First-principles data

Compound  Space group  System  Method  Remark  Result
H interstitial in an amorphous In-Zn mixed oxide (In:Zn = 1:3 by moles of metal)  -  number of atoms: 153, sample index: 1, Fermi level: CBM, reference: ½H₂  HSE06  a learned potential made the glass; the activation energy is too high, to judge by measurements  E_form,min + E_mig (long-range), charge +1 0.02 eV
Si(OEt)4 adsorbed on bare amorphous InGaZnO4  -  coverage 0.86 per nm², intact  RPBE-D3//r2SCAN+rVV10  not checked against measurements; one small patch, and a learned potential made the glass; at best metastable, as a reacted form is lower in r2SCAN+rVV10  ΔE_ads (negative means binding) -1.83 eV
4H-SiC  P63mc  vacancy of C next to a vacancy of C, on the quasi-cubic site of C and the quasi-cubic site of C, net spin 0 μB at charge 0 and 1 μB at charge -1  HISS  such values missed their lab check  spectral width of the emission at T = 0 K (e⁻ capture, initial q = 0) 0.35 eV; emission bandwidth at 0 K for hole capture by a center of charge -1 0.39 eV
4-layer stack of GaS in AbbA BccB AbbA BccB stacking  -  stacking written from the bottom layer up, anion sites capitalized  optB86b-vdW  not checked against measurements  average electrostatic potential at the atoms of layer 2 relative to those of layer 1 (layers numbered from the bottom) -8.2 mV; average electrostatic potential at the atoms of layer 3 relative to those of layer 2 (layers numbered from the bottom) 15.9 mV; average electrostatic potential at the atoms of layer 4 relative to those of layer 3 (layers numbered from the bottom) -23.2 mV
M-phase (P21/c) Hf₀.₅Zr₀.₅O₂ (010) film with 6 layers of metal ions and vacuum on both sides  -  alternating planes of hafnium and zirconium, uptake of 2 HCl per 27 Å² cell on each face  one-shot HSE06 on r2SCAN+rVV10 orbitals and geometries  not checked against measurements  surface energy (mean of both faces, relative to the crystal and free HCl at 0 K) -0.03 J/m^2; E − E_ref (ref.: bulk monoclinic P21/c with isolated HCl at 0 K) -8.4 meV per cation; integral adsorption energy per HCl, starting from the uncovered film (negative for exothermic uptake) -1.149 eV
extra Ge atom on the surface of free-standing puckered monolayer GeS  -  -  rev-vdW-DF2  not checked against measurements  formation energy when neutral (from diamond-structure Ge) 1.49 eV; energy of formation when neutral, germanium-rich environment 1.49 eV; energy of formation when neutral, sulfur-rich environment 1.95 eV
isolated system of one neutral magnesium atom and one neutral iridium atom  -  lowest electronic state found, relative to the separated-atom limit  scalar-relativistic LDA  not checked against measurements; lacks spin-orbit coupling, which matters here  interatomic potential at 0.9 Å 165.5 eV; interatomic potential at 1 Å 103.1 eV; interatomic potential at 1.1 Å 64.44 eV; interatomic potential at 1.2 Å 40.50 eV; interatomic potential at 1.3 Å 25.39 eV; interatomic potential at 1.4 Å 15.83 eV
freestanding (001)-oriented HfO₂ thin film 6 cation layers thick, cut from the ferroelectric orthorhombic Pca2_1 phase  -  polar c axis, 1×2 supercell, 3 OH⁻ adsorbed on the positive surface and as many H⁺ on the negative surface per 52 Å² cell  r2SCAN on r2SCAN+rVV10 geometries  not checked against measurements  polymorph energy of the bulk from which the slab was cut, measured from the monoclinic (P21/c) bulk 61.7 meV per cation
a free-standing (110) film of 6 cation layers cut from tetragonal (P42/nmc) ZrO2  -  indexed on a 3.6 × 3.6 × 5.2 Å cell, with 1 H2O taken up on each face per 26 Å² cell  one-shot HSE06 on r2SCAN+rVV10 orbitals and geometries  the same calculation in r2SCAN+rVV10 missed its lab check; it may have no barrier to the lower form; only metastable  surface energy (mean of both faces, relative to the crystal and free H2O at 0 K) 0.79 J/m^2; integral adsorption energy per H₂O, starting from the uncovered film (negative for exothermic uptake) -1.651 eV
bare Mo(110)  -  C atom (bonded to 2 O, and to 2 Mo of the surface) of intact adsorbed CO2, coverage 0.89 per nm²  RPBE ΔSCF on r2SCAN+rVV10 geometries  not checked against measurements; at best metastable, as a reacted form is lower  shift in C 1s core ionisation energy (binding energy plus adsorbate-free surface work function) relative to carbon attached to 2 O in CO₂ gas -7.17 eV
Co(PF₃)₂(a) → Co(PF₃)(a) + PF₃(a) on the cobalt (0001) surface  -  -  rev-vdW-DF2  this method missed its lab check; a bond is so stretched that an adsorbate may be little more than its pieces; a ligand is bound by another atom than usual; the saddle is mainly another motion than the bond's breaking; further bonds break past the saddle  activation energy (E_a) relative to the adsorbed reactant state 0.19 eV
Ta-terminated rock-salt TaN(111) / C54 TiSi2(001) junction  -  stack reads bottom to top, 7-to-3 surface-cell matching with strain ≤ 0.3%, crystal-to-crystal rotation of close-packed rows 18°, lattice constants a < b < c  LAK + Landauer transport  the same calculation in r2SCAN missed its lab check on sharp joins of pure metals; an idealized interface  area-specific resistance 2.48 fΩ m²; avg. electron reflectance as seen from the bottom TaN side 83.9 %; mean electron reflection probability, upper TiSi₂ side 50.3 %; area-normalised Landauer conductance, G/A 0.2708 ×10¹⁵ S/m²
gas-phase dissociation ScCl3(NHMe2) → ScCl2(NHMe2) + Cl  -  -  B2GP-PLYP-D3(BJ)//ωB97X-D3(BJ)  not checked against measurements  BDE at 0 K 5.49 eV
aqueous conversion of [Cu(C7H5O2)(H2O)2] (T-shaped, singlet, ligand bound by 1 carboxyl O) to [Cu(C7H5O2)(H2O)] (linear, singlet, ligand bound by 1 carboxyl O)  -  balanced by liquid water; ligand, in any protonation state: benzoate  r2SCAN-D4/SMD//B3LYP-D4 with no outer waters  not checked against measurements  standard ΔG at 25 °C 0.5 kJ/mol
CuAl2-type AgIn₂  -  -  r2SCAN + Boltzmann transport with electron-phonon scattering  this method missed its lab check  electron-phonon resistivity at 295 K along [100] 12.5 μΩ cm; ρ_ph along the c axis at 295 K 13.8 μΩ cm; 295 K lattice-scattering resistivity ρ_ph (harmonic mean over the three principal axes) 12.9 μΩ cm; λ_mfp at 295 K, from ρλ/ρ_e-ph 7.44 nm
aqueous conversion of [MoO2(C4H3O6)(OH)(H2O)]²⁻ (distorted octahedral, singlet, ligand bound by 1 alcohol O and 1 carboxyl O, protonated at alcohol O) to [MoO2(C4H3O6)(OH)]²⁻ (octahedral, singlet, ligand bound by 1 alcohol O and 2 carboxyl O, protonated at alcohol O)  -  balanced by liquid water; ligand, in any protonation state: L-tartrate  ωB97M-V/SMD//B3LYP-D4 with no outer waters  not checked against measurements  standard ΔG at 25 °C -10.8 kJ/mol